AgZnPO4 in No. 82, (001) biaxial strain, ε = -1.6% by revM06 => calculated bandgap 5.82 eV